First-principles data

When Ni3Al (Pm-3m) is measured, the density is 7.5 g/cm³. When gamma′-trinickel aluminide in Pm3̄m is calculated with revTPSS, the density is 7.77 g/cm³ and the states at Fermi level is 0.63 per eV per atom.

When cubic Mg₆SiO₈ in Fm3̄m is calculated with DFT-r2SCAN, the density is 3.50 g/cm³, the energy above competing phases is 45 meV/atom and the cohesive energy is 5.49 eV/atom.

We ran DFT-r2SCAN on YMn6Ge6 in P6/mmm and found that its density is 7.49 g/cm³, its energy above competing phases is 36 meV/atom, its cohesive energy is 3.88 eV/atom and its states at Fermi level is 0.26 per eV per atom.

When monoclinic In₂O(PO₄) in C2/m is calculated with DFT-r2SCAN, the density is 5.45 g/cm³, the energy above competing phases is 61 meV/atom and the cohesive energy is 4.83 eV/atom.

When Sc2TeS in R3m is calculated with DFT-r2SCAN, the density is 4.89 g/cm³, the energy above competing phases is 41 meV/atom and the states at Fermi level is 0.12 per eV per atom.

When orthorhombic Zn₂CrN₃ in Cmc2₁ is calculated with DFT-r2SCAN, the density is 5.51 g/cm³, the energy above competing phases is 42 meV/atom, the cohesive energy is 3.76 eV/atom and the states at Fermi level is 0.16 per eV per atom.

We ran r2SCAN+D4 on rhombohedral Sb₂SiTe₄ in R3̄m and found that its density is 6.09 g/cm³ and its energy above competing phases is 117 meV/atom.

When monoclinic MgAl₁₀O₁₆ in P2/m is calculated with DFT-r2SCAN, the density is 3.67 g/cm³, the energy above competing phases is 56 meV/atom and the cohesive energy is 6.32 eV/atom.

We ran DFT-r2SCAN on orthorhombic V₃Mo₂B₆ in Cmmm (spin polarization neglected) and found that its density is 6.77 g/cm³, its cohesive energy is 6.42 eV/atom and its states at Fermi level is 0.461 per eV per atom.

When GeVO4 in I41md is calculated with r2SCAN+U, the density is 5.43 g/cm³ and the energy above competing phases is -1 meV/atom.

We ran DFT-r2SCAN on monoclinic SiTeS in C2/m and found that its density is 3.17 g/cm³ and its cohesive energy is 3.70 eV/atom.

We ran DFT-r2SCAN on tetragonal Ba₂YO₄ in I4/mmm and found that its density is 5.51 g/cm³, its energy above competing phases is 115 meV/atom, its cohesive energy is 5.69 eV/atom and its states at Fermi level is 0.57 per eV per atom.

When CaTeF6 in Fm-3m is calculated with DFT-r2SCAN, the density is 2.88 g/cm³, the energy above competing phases is 105 meV/atom and the cohesive energy is 4.08 eV/atom.

We ran r2SCAN+U+rVV10 on cubic CaMo₂O₄ in Fd3̄m and found that its density is 5.19 g/cm³ and its energy above competing phases is 56 meV/atom.

When Al2CTe in I-42d is calculated with r2SCAN+rVV10, the density is 4.33 g/cm³, the energy above competing phases is 89 meV/atom and the cohesive energy is 4.69 eV/atom.

We ran DFT-r2SCAN on Mn2Co4GaGe in R-3m and found that its density is 8.85 g/cm³, its energy above competing phases is -6 meV/atom, its cohesive energy is 4.27 eV/atom and its states at Fermi level is 0.44 per eV per atom.